1. a 5-layer stack of WS2 in AbA BcB CbC BaB AcA stacking, sites lettered from the bottom, anions in capitals: r²SCAN+rVV10 (remark: not checked against measurements) ΔV (electrostatic potential averaged over atomic sites, layer 2 − layer 1, counted from the bottom) -46.8 mV, interlayer electron transfer from layer 1 up to layer 2 1.65 ×10¹² cm⁻², ΔV (electrostatic potential averaged over atomic sites, layer 3 − layer 2, counted from the bottom) 0.0 mV, interlayer electron transfer from layer 2 up to layer 3 -0.05 ×10¹² cm⁻², ΔV (electrostatic potential averaged over atomic sites, layer 4 − layer 3, counted from the bottom) -55.0 mV, interlayer electron transfer from layer 3 up to layer 4 1.68 ×10¹² cm⁻²
2. a 3-layer stack of BN in Ab Ca Ab stacking, sites lettered from the bottom, anions in capitals: LDA (remark: not checked against measurements) ΔV (electrostatic potential averaged over atomic sites, layer 2 − layer 1, counted from the bottom) -126.4 mV, ΔV (electrostatic potential averaged over atomic sites, layer 3 − layer 2, counted from the bottom) 126.4 mV
3. 5-layer stack of MoS2 in AbA BaB CbC BaB AbA stacking, sites labeled bottom to top, uppercase for anions and lowercase for cations: r²SCAN+rVV10 (remark: not checked against measurements) ΔV (electrostatic potential averaged over atomic sites, layer 2 − layer 1, counted from the bottom) 8.6 mV, interlayer electron transfer from layer 1 up to layer 2 -0.05 ×10¹² cm⁻², ΔV (electrostatic potential averaged over atomic sites, layer 3 − layer 2, counted from the bottom) 56.2 mV, interlayer electron transfer from layer 2 up to layer 3 -1.81 ×10¹² cm⁻², ΔV (electrostatic potential averaged over atomic sites, layer 4 − layer 3, counted from the bottom) -56.2 mV, interlayer electron transfer from layer 3 up to layer 4 1.81 ×10¹² cm⁻²
4. 5-layer stack of WSe2 in AbA BcB CaC AcA BaB stacking, sites labeled bottom to top, uppercase for anions and lowercase for cations: rev-vdW-DF2 with spin-orbit coupling (remark: not checked against measurements) ΔV (electrostatic potential averaged over atomic sites, layer 2 − layer 1, counted from the bottom) -42.3 mV, ΔV (electrostatic potential averaged over atomic sites, layer 3 − layer 2, counted from the bottom) -52.2 mV, ΔV (electrostatic potential averaged over atomic sites, layer 4 − layer 3, counted from the bottom) -0.1 mV, ΔV (electrostatic potential averaged over atomic sites, layer 5 − layer 4, counted from the bottom) 41.6 mV
5. a 3-layer stack of InSe in AbbA BaaB AbbA stacking, sites lettered from the bottom, anions in capitals: HSE06 on r²SCAN+rVV10 geometries (remark: not checked against measurements) ΔV (electrostatic potential averaged over atomic sites, layer 2 − layer 1, counted from the bottom) 12.3 mV, ΔV (electrostatic potential averaged over atomic sites, layer 3 − layer 2, counted from the bottom) -12.3 mV
6. 4-layer stack of H-MoTe2 in AbA CaC AcA CbC stacking, sites labeled bottom to top, uppercase for anions and lowercase for cations: rev-vdW-DF2 (remark: not checked against measurements) ΔV (electrostatic potential averaged over atomic sites, layer 2 − layer 1, counted from the bottom) 64.2 mV, ΔV (electrostatic potential averaged over atomic sites, layer 3 − layer 2, counted from the bottom) 0.0 mV, ΔV (electrostatic potential averaged over atomic sites, layer 4 − layer 3, counted from the bottom) -64.2 mV
7. a 3-layer stack of MoSe2 in AbA BaB AbA stacking, sites lettered from the bottom, anions in capitals: HSE06 on r²SCAN+rVV10 geometries (remark: not checked against measurements) ΔV (electrostatic potential averaged over atomic sites, layer 2 − layer 1, counted from the bottom) 7.5 mV, ΔV (electrostatic potential averaged over atomic sites, layer 3 − layer 2, counted from the bottom) -7.5 mV
8. a 4-layer stack of MoSi2N4 in AbBcBbA BcCaCcB CaAbAaC AbBcBbA stacking, sites lettered from the bottom, anions in capitals: r²SCAN+rVV10 (remark: not checked against measurements) ΔV (electrostatic potential averaged over atomic sites, layer 2 − layer 1, counted from the bottom) 132.8 mV, interlayer electron transfer from layer 1 up to layer 2 -2.64 ×10¹² cm⁻², ΔV (electrostatic potential averaged over atomic sites, layer 3 − layer 2, counted from the bottom) 132.1 mV, interlayer electron transfer from layer 2 up to layer 3 -2.67 ×10¹² cm⁻², ΔV (electrostatic potential averaged over atomic sites, layer 4 − layer 3, counted from the bottom) 126.2 mV, interlayer electron transfer from layer 3 up to layer 4 -2.65 ×10¹² cm⁻²